When tin tetrafluoride (SnF$_4$) [C2/c, #15] is calculated with DFT (r2SCAN), the average electron effective mass is 0.52 mₑ.
We ran mBJ on RbPbGeO$_3$F [P-6m2, #187] (remark: doubtful) and found that its average electron effective mass is 0.66 mₑ.
We ran WC on Ta$_2$MoO$_8$ [Cmm2, #35] (remark: doubtful) and found that its average electron effective mass is 3.04 mₑ.
When CH8N4O4Te [P-1] (+2% biaxial strain in the (100) plane) is calculated with r2SCAN+rVV10, the average electron effective mass is 0.99 mₑ.
When Sr$_4$MgSe$_5$ [I4/mmm, #139] is calculated with DFT (r2SCAN), the average electron effective mass is 0.42 mₑ.
We ran rVV10 on krypton (Kr) [P6$_3$/mmc, #194] (+2% uniaxial strain along [1-100]) and found that its average electron effective mass is 0.43 mₑ. Experiment gives unstrained Kr (solid, Fm-3m) an electron mass of 0.5 m_e (from Wannier series of methyl iodide impurity, impurity absorption spectra).
We ran DFT (r2SCAN) on C4H12Cl2CoN20 [P4nc] (at 16 GPa) (remark: doubtful) and found that its average electron effective mass is 2.56 mₑ.
When MgCd$_3$Se$_3$Te [Amm2, #38] is calculated with DFT (r2SCAN), the average electron effective mass is 0.13 mₑ.